Simulation summary

adsorbed cyclo-CH(O)CH₂CH₂CHCHCH on the (111) surface of rhodium | r²SCAN+rVV10//rev-vdW-DF2 (remark: the same calculation in rev-vdW-DF2 missed its lab check; the slab's lower magnetic state isn't used) | E_form (ref. H₂O(g), CH₄(g), H₂(g)) 5.26 eV
CHCHCHCO/Ru(0001) | rev-vdW-DF2 (remark: this method missed its lab check) | E_form (ref. CH₄(g), H₂O(g), H₂(g)) 3.33 eV
Mo(CH₃)F₄/Mo(110) | RPBE//rev-vdW-DF2 (remark: the same calculation in rev-vdW-DF2 missed its lab check; some starts fell apart, so it may be short-lived) | energy of formation from Mo(s), CH₄(g), HF(g) and H₂(g) -1.78 eV
CF2 adsorbed on Ir(111) | rev-vdW-DF2 (remark: this method missed its lab check) | E_form (ref. HF(g), CH₄(g), H₂(g)) 1.85 eV
H2O impurity (one molecule, intact or as two OH) in underdense amorphous InGaZnO₄ (4.75 g/cm³), at a site beside a void where it rests at charge 0 as two hydroxyls, with O bonded to Zn at 2.08 Å, In at 2.22 Å, Zn at 2.23 Å, and O bonded to Zn at 2.01 Å, In at 2.36 Å, In at 2.37 Å, Fermi level at the conduction band minimum, against water vapour | DD-PBE0 (remark: a learned potential made the glass; not checked against measurements, and a related check on crystals missed; without dispersion; one site in one model) | E_form, charge state 0 -1.49 eV
CH₃CH₂CH₂(ads) on TiSi(210) (Si-term., b < c < a) | RPBE//rev-vdW-DF2 (remark: the same calculation in rev-vdW-DF2 missed its lab check) | formation energy referenced to gas-phase CH₄ and H₂ 2.74 eV